DFT results

Y-doped wurtzite AlN with Y on 25% of cation sites (zero stress, single Al36Y12N48 SQS, lowest-energy unconstrained switching path found, 48 f.u. reversed) was studied in GGA-PBEsol (remark: not checked against measurements), where its switching barrier equals 59.5 meV per formula unit.
polar orthorhombic HfO2 (space group Pca2₁) (stress-free, uniform polarization reversal with the polar and spacer layers swapping roles) was studied in r2SCAN+rVV10 (remark: not checked against measurements; another path to the same state is lower), where its switching barrier equals 92.8 meV per formula unit.
Er-doped wurtzite GaN with Er on 33.3% of cation sites (zero stress, single Ga32Er16N48 SQS, lowest-energy unconstrained switching path found, 48 f.u. reversed) was studied in GGA-PBEsol (remark: not checked against measurements), where its switching barrier equals 60.8 meV per formula unit.
polar o-HfO2 co-doped with cation-site Gd (3.12%) and anion-site F (1.56%) (0 GPa, one Hf31GdO63F quasirandom supercell, spatially uniform +P to −P switching, cross-plane oxygen motion through Pbcm) was studied in r2SCAN+rVV10 (remark: not checked against measurements), where its switching barrier equals 163.1 meV per formula unit, its energy of the reversed state relative to the start, with the dopants left in place equals -0.1 meV per formula unit and its spontaneous polarization (half the charge switched along c) equals 66.9 μC/cm².
(Ca, Si)-codoped w-AlN with Ca on 8.33% and Si on 8.33% of cation sites (film orientation (0001), +1% biaxial strain, single quasi-random Al40Ca4Si4N48 supercell, lowest unconstrained path located for switching 48 formula units) was studied in r2SCAN+rVV10 (remark: not checked against measurements), where its switching barrier equals 77.4 meV per formula unit.
polar orthorhombic (Pca21) HfO2 with Y on 6.25% of the cation sites and Ta on 6.25% of the cation sites (stress-free, one quasi-random Hf28Y2Ta2O64 cell, uniform polarization reversal with the polar and spacer layers swapping roles) was studied in GGA-PBEsol (remark: not checked against measurements; another path to the same state is lower), where its switching barrier equals 79.4 meV per formula unit.
polar orthorhombic (Pca21) ZrO2 with Ce on 6.25% of the cation sites (biaxially strained (-3%) (111) film, single Zr30Ce2O64 SQS, coherent polarization reversal, O-crossing path through Pbcm (cation planes traversed)) was studied in r²SCAN (remark: not checked against measurements), where its switching barrier equals 117.4 meV per formula unit, its energy of the reversed state relative to the start, with the dopants left in place equals 8.3 meV per formula unit and its spontaneous polarization (half the charge switched along c) equals 67.4 μC/cm².
polar orthorhombic (Pca21) ZrO2 with Al on 6.25% of the cation sites and compensating vacancies on 1.56% of the O sites ((111) film at -1% biaxial strain, one quasi-random Zr30Al2O63 cell, lowest unconstrained path found for polarization reversal in 32 formula units) was studied in HSE06 on r2SCAN+rVV10 geometries (remark: not checked against measurements; the polar phase is strongly distorted), where its switching barrier equals 13.9 meV per formula unit.
(Mg, Si)-codoped w-GaN with Mg on 4.17% and Si on 4.17% of cation sites (zero stress, single Ga44Mg2Si2N48 SQS, homogeneous polarization switching via the nonpolar h-BN-like phase) was studied in r2SCAN+rVV10 (remark: not checked against measurements), where its switching barrier equals 475.2 meV per formula unit, its energy of the reversed state relative to the start, with the dopants left in place equals 0.4 meV per formula unit and its spontaneous polarization (half the charge switched along c) equals 134.5 μC/cm².
polar Pca2₁ Hf0.5Zr0.5O2 containing Ga on 6.25% of cation sites together with compensating O-site vacancies on 1.56% of O sites ((001) epitaxial film, biaxial strain of -1%, alloy modelled by one Hf15Zr15Ga2O63 SQS, spatially uniform switching via a tetragonal structure) was studied in r2SCAN+rVV10 (remark: not checked against measurements), where its switching barrier equals 50.7 meV per formula unit, its energy of the reversed state relative to the start, with the dopants left in place equals 38.4 meV per formula unit and its spontaneous polarization (half the charge switched along c) equals 48.6 μC/cm².
Within HSE06 on r2SCAN+rVV10 geometries, polar Pca2₁ ZrO2 containing Mg on 3.12% of cation sites together with compensating O-site vacancies on 1.56% of O sites (ε = -3% (biaxial), (001) film, Zr31MgO63 SQS supercell, uniform P reversal, spacer and polar layers trading places) (remark: not checked against measurements) is found to have a switching barrier of 47.8 meV per formula unit.
Within LDA, wurtzite Al0.67Sc0.33N with B on 4.17% of the cation sites (stress-free, one quasi-random Al30Sc16B2N48 cell, lowest unconstrained path found for polarization reversal in 48 formula units) (remark: not checked against measurements) is found to have a switching barrier of 52.4 meV per formula unit.
polar orthorhombic (Pca21) HfO2 with Sn on 6.25% of the cation sites (stress-free, one quasi-random Hf30Sn2O64 cell, lowest unconstrained path found for polarization reversal in 32 formula units) was studied in GGA-PBEsol (remark: not checked against measurements), where its switching barrier equals 59.8 meV per formula unit.
Within GGA-PBEsol, Ce-doped ZrO2 in the polar Pca2₁ phase, 12.5% of cation sites, with the dopants aggregated on neighbouring sites (zero stress, Zr28Ce4O64 supercell, lowest-energy unconstrained polarization switching path found for 32 formula units) (remark: not checked against measurements) is found to have a switching barrier of 18.4 meV per formula unit.
polar Pca2₁ Hf0.5Zr0.5O2 containing Mg on 3.12% of cation sites together with compensating O-site vacancies on 1.56% of O sites (biaxially strained (-3%) (001) film, single Zr16Hf15MgO63 SQS, coherent polarization reversal, O-crossing path through Pbcm (cation planes traversed)) was studied in r2SCAN+rVV10 (remark: not checked against measurements), where its switching barrier equals 104.7 meV per formula unit, its energy of the reversed state relative to the start, with the dopants left in place equals 1.0 meV per formula unit and its spontaneous polarization (half the charge switched along c) equals 64.5 μC/cm².
La-doped wurtzite AlN with La on 16.7% of cation sites (zero stress, single Al40La8N48 SQS, lowest-energy unconstrained switching path found, 48 f.u. reversed) was studied in r2SCAN+rVV10 (remark: not checked against measurements), where its switching barrier equals 44.1 meV per formula unit.
Within HSE06 on r2SCAN+rVV10 geometries, Ge-doped polar orthorhombic (Pca2_1) Hf0.5Zr0.5O2 with Ge on 6.25% of the cation sites and uncompensated vacancies on 1.56% of the O sites (stress-free boundary conditions, one quasirandom Hf15Zr15Ge2O63 simulation cell, whole-cell polarization switching that swaps polar and spacer layers) (remark: not checked against measurements; may be too low, as this method's own top may lie elsewhere; another path to the same state is lower) is found to have a switching barrier of 33.2 meV per formula unit.
Within r2SCAN+rVV10, wurtzite AlN with Mg on 8.33% of the cation sites and O on 8.33% of the anion sites (stress-free, one quasi-random Al44Mg4N44O4 cell, uniform polarization reversal through the layered hexagonal structure) (remark: not checked against measurements) is found to have a switching barrier of 185.5 meV per formula unit and an energy of the reversed state relative to the start, with the dopants left in place of 0.7 meV per formula unit.
wurtzite-structure ZnO with 2.08% cation-site occupancy by titanium and 2.08% charge-compensating metal-site vacancies (zero stress, single Zn46TiO48 SQS, lowest-energy unconstrained switching path found, 48 f.u. reversed) was studied in LDA (remark: not checked against measurements), where its switching barrier equals 57.4 meV per formula unit.
orthorhombic (oIII, Pca2_1) Hf0.25Zr0.75O2 with 1.56% of its oxygen sites left vacant without charge compensation (stress-free boundary conditions, one quasirandom Zr24Hf8O63 simulation cell, whole-cell polarization switching that swaps polar and spacer layers) was studied in GGA-PBEsol (remark: not checked against measurements), where its switching barrier equals 49.8 meV per formula unit, its energy of the reversed state relative to the start, with the dopants left in place equals 7.6 meV per formula unit and its spontaneous polarization (half the charge switched along c) equals 55.1 μC/cm².
Within r²SCAN, polar orthorhombic (Pca21) Hf0.5Zr0.5O2 with In on 3.12% of the cation sites and Ta on 3.12% of the cation sites (stress-free, one quasi-random Hf15Zr15InTaO64 cell, uniform polarization reversal with oxygen crossing the cation planes, through Pbcm) (remark: not checked against measurements) is found to have a switching barrier of 161.2 meV per formula unit, an energy of the reversed state relative to the start, with the dopants left in place of 0.3 meV per formula unit and a spontaneous polarization (half the charge switched along c) of 68.9 μC/cm².
polar orthorhombic (Pca21) ZrO2 with Sc on 6.25% of the cation sites and compensating vacancies on 1.56% of the O sites ((001) film at +1% biaxial strain, one quasi-random Zr30Sc2O63 cell, uniform polarization reversal with oxygen crossing the cation planes, through Pbcm) was studied in r²SCAN (remark: not checked against measurements), where its switching barrier equals 150.1 meV per formula unit, its energy of the reversed state relative to the start, with the dopants left in place equals 1.7 meV per formula unit and its spontaneous polarization (half the charge switched along c) equals 69.1 μC/cm².
polar Pca2₁ HfO2 containing Gd on 6.25% of cation sites together with compensating O-site vacancies on 1.56% of O sites (stress-free boundary conditions, one quasirandom Hf30Gd2O63 simulation cell, whole-cell polarization switching that swaps polar and spacer layers) was studied in GGA-PBEsol (remark: not checked against measurements; another path to the same state is lower), where its switching barrier equals 89.9 meV per formula unit.
polar Pca2₁ Hf0.5Zr0.5O2 containing Al on 6.25% of cation sites together with compensating O-site vacancies on 1.56% of O sites (film orientation (111), -2% biaxial strain, single quasi-random Hf15Zr15Al2O63 supercell, lowest unconstrained path located for switching 32 formula units) was studied in HSE06 on r2SCAN+rVV10 geometries (remark: not checked against measurements; the polar phase is strongly distorted), where its switching barrier equals 46.9 meV per formula unit.
Ca-doped wurtzite ZnO with Ca on 25% of cation sites (zero stress, single Zn36Ca12O48 SQS, homogeneous polarization switching via the nonpolar h-BN-like phase) was studied in GGA-PBEsol (remark: not checked against measurements), where its switching barrier equals 79.3 meV per formula unit, its energy of the reversed state relative to the start, with the dopants left in place equals 4.9 meV per formula unit and its spontaneous polarization (half the charge switched along c) equals 72.1 μC/cm².
(Ca, Si)-codoped w-AlN with Ca on 4.17% and Si on 4.17% of cation sites (zero stress, single Al44Ca2Si2N48 SQS, lowest-energy unconstrained switching path found, 48 f.u. reversed) was studied in GGA-PBEsol (remark: not checked against measurements), where its switching barrier equals 85.0 meV per formula unit.
polar Pca2₁ Hf0.5Zr0.5O2 containing Y on 6.25% of cation sites together with compensating O-site vacancies on 1.56% of O sites (stress-free boundary conditions, one quasirandom Hf15Zr15Y2O63 simulation cell, whole-cell polarization switching that swaps polar and spacer layers) was studied in GGA-PBEsol (remark: not checked against measurements), where its switching barrier equals 46.1 meV per formula unit, its energy of the reversed state relative to the start, with the dopants left in place equals 16.9 meV per formula unit and its spontaneous polarization (half the charge switched along c) equals 49.0 μC/cm².
Within r2SCAN+rVV10, B-doped wurtzite AlN with B on 20.8% of cation sites (zero stress, single Al38B10N48 SQS, homogeneous polarization switching via the nonpolar h-BN-like phase) (remark: not checked against measurements) is found to have a switching barrier of 319.4 meV per formula unit and an energy of the reversed state relative to the start, with the dopants left in place of 0.8 meV per formula unit.
wurtzite GaN with Si on 12.5% of the cation sites and compensating vacancies on 4.17% of the cation sites (stress-free, one quasi-random Ga40Si6N48 cell, lowest unconstrained path found for polarization reversal in 48 formula units) was studied in HSE06 on r2SCAN+rVV10 geometries (remark: not checked against measurements), where its switching barrier equals 95.2 meV per formula unit.
polar orthorhombic (Pca21) HfO2 with Al on 18.8% of the cation sites and compensating vacancies on 4.69% of the O sites (stress-free, one quasi-random Hf26Al6O61 cell, uniform polarization reversal with oxygen crossing the cation planes, through Pbcm) was studied in HSE06 on r2SCAN+rVV10 geometries (remark: not checked against measurements; the polar phase is strongly distorted), where its switching barrier equals 180.4 meV per formula unit.
Al-doped wurtzite Ga0.75Sc0.25N with Al on 16.7% of cation sites (zero stress, single Ga28Sc12Al8N48 SQS, homogeneous polarization switching via the nonpolar h-BN-like phase) was studied in GGA-PBEsol (remark: not checked against measurements), where its switching barrier equals 213.1 meV per formula unit and its energy of the reversed state relative to the start, with the dopants left in place equals 0.8 meV per formula unit.
Within LDA, Mg-doped wurtzite ZnO with Mg on 33.3% of cation sites (film orientation (0001), -1% biaxial strain, single quasi-random Zn32Mg16O48 supercell, lowest unconstrained path located for switching 48 formula units) (remark: not checked against measurements) is found to have a switching barrier of 63.8 meV per formula unit.